[GGA-PBEsol] SnAgBa (P4/nmm, No. 129), (100) surface, 7.3 Å film (remark: doubtful): DOS near E_F (about ±0.2 eV) = 0.853 states/eV per atom
[r²SCAN+rVV10] W3NbSe7Te (P3m1, No. 156), neutral selenium vacancy (V_Se) (site 3 of 7), 48-atom cell, from the pure elements: ΔE_f = 3.71 eV
[r²SCAN+SOC] Ag2AsSe3 (Imm2, No. 44), (100) surface, 9.1 Å film: IP = 5.51 eV
[HSE] NiNb2 (I4/mcm, No. 140), (100) surface, 12.3 Å film: calculated E_gap = 0.00 eV
[r²SCAN+SOC] AuZr2Ge2 (P4/mbm, No. 127), substitutional hafnium on the zirconium site (Hf_Zr), 1 in 12: DOS near E_F (about ±0.4 eV) = 0.389 states/eV per atom
[LDA] ZrHf7N8 (P-1, No. 2): DOS near E_F (about ±0.4 eV) = 0.307 states/eV per atom
[GGA-PBEsol] MnBiSe3 (P21/m, No. 11), (010) surface, 12.7 Å film: γ_surf = 0.33 J m-2
[HSE] AgLaSrSe3 (P21/m, No. 11), (100) surface, 7.6 Å film: calculated E_gap = 2.02 eV
[AM05] Cu3NiPt (Imm2, No. 44), (110) surface, 6.3 Å film (remark: doubtful: it includes the strain energy of another functional's geometry): γ_surf = 2.05 J m-2
[DD-r²SCANH] MoY6O12 (R-3, No. 148), substitutional lanthanum on the yttrium site (La_Y), 16.7% La: calculated max. energy gap near E_F = 4.544 eV, calculated energy separation between the highest filled and lowest empty states = 4.544 eV
[GGA-PBEsol] TaSi2 (P3112, No. 151), substitutional zinc on the silicon site (Zn_Si), 1 in 18: DOS near E_F (about ±0.4 eV) = 0.283 states/eV per atom
[GGA-PBEsol] chalcopyrite SnCdSb2: C44 = 24.11 GPa, ν_H = 0.314, longitudinal wave velocity of the polycrystalline aggregate = 3.422 km/s, shear sound speed (polycrystalline) = 1.781 km/s, θ_D^el = 182.6 K